Q: What does HSE06 give for a neutral Ti-on-Hf antisite in Hf2TiPt9 (space group P4/mmm) (24-atom cell)?
A: The DOS within ~0.4 eV of E_F is 0.246 states/eV per atom.

Q: What does LDA give for the point defect As_Sb (4-fold site) in GeLa2Ni4Sb3 (space group P-4m2) (substituted fraction x = 1/12)?
A: The DOS within ~0.4 eV of E_F is 0.544 states/eV per atom.

Task: estimate the SG4 result for the point defect Ge_Ga (8-fold site) in Ga3Pt4Y2Zn (space group C222) (substituted fraction x = 1/9).
Answer: DOS within ~0.4 eV of E_F 0.481 states/eV per atom

Q: What does GGA-PBEsol give for the point defect Ga_Pt^{0} (site 3 of 4) in FeGa2Pt9 (space group P4/mmm) (48-atom supercell) (remark: not the ground state)?
A: The DOS within ~0.4 eV of E_F is 0.654 states/eV per atom, the spin polarization P close to the Fermi level is -4.46 %, the net spin magnetization integrated over the cell is 18.6 μB and the max. atomic spin moment m_s is 3.372 μB.

Q: What does SOGGA11 give for the point defect H_i^{0} in N3Zr4 (space group C2/m) (42-atom supercell)?
A: The DOS within ~0.4 eV of E_F is 0.382 states/eV per atom.

Q: What does BEEF-vdW give for the point defect Pt_Sn in cubic niobium-tin (substituted fraction x = 1/8)?
A: The DOS within ~0.4 eV of E_F is 1.109 states/eV per atom.

Task: estimate the GGA-PBEsol result for Ba4CuF4FeO4 (space group Cmmm).
Answer: DOS within ~0.4 eV of E_F 0.153 states/eV per atom, max. atomic spin moment m_s 2.692 μB and energy relative to the composition-weighted average of Ba2CuO2F2 and Ba2FeO2F2 in their I4/mmm forms -31.20 meV per atom

Q: What does OFR2 give for the point defect Zn_Pt in L12 Fe3Pt (space group Pm-3m) (x_Zn = 11.1%)?
A: The DOS within ~0.4 eV of E_F is 0.985 states/eV per atom, the spin polarization P close to the Fermi level is -50.88 %, the net spin magnetization integrated over the cell is 74.83 μB and the max. atomic spin moment m_s is 2.721 μB.

Task: estimate the optB88-vdW result for dinickel boride (Ni2B) (space group I4/mcm).
Answer: DOS within ~0.4 eV of E_F 0.648 states/eV per atom

Task: estimate the HSE06 result for Sb5Sc6Te (space group C2/m).
Answer: DOS within ~0.4 eV of E_F 0.207 states/eV per atom

Q: What does HSEsol give for the point defect Mg_Sn in Ag2BaGaSn (space group P4/nmm) (x_Mg = 12.5%)?
A: The DOS within ~0.4 eV of E_F is 0.415 states/eV per atom.

Q: What does GGA-PBEsol give for InGa3AsSb3 (space group Cm)?
A: The DOS within ~0.4 eV of E_F is 0.401 states/eV per atom.

Task: estimate the HSE06 result for Fe3Co2Ga (space group C2/m).
Answer: DOS within ~0.4 eV of E_F 0.320 states/eV per atom, spin polarization P close to the Fermi level -28.83 % and max. atomic spin moment m_s 3.162 μB

Q: What does r2SCAN+rVV10 give for Co2FeHf3 (space group P-3m1)?
A: The DOS within ~0.4 eV of E_F is 0.441 states/eV per atom, the spin polarization P close to the Fermi level is 50.93 % and the max. atomic spin moment m_s is 1.343 μB.

Task: estimate the GGA-PBEsol result for a neutral Si vacancy (6-fold site) in Sc3Si5 (space group P1) (32-atom cell).
Answer: DOS within ~0.4 eV of E_F 0.371 states/eV per atom

Task: estimate the HSE06 result for a neutral Ca-on-Sr antisite in SrCaAuSi3 (space group Fmmm) (24-atom cell).
Answer: DOS within ~0.4 eV of E_F 0.144 states/eV per atom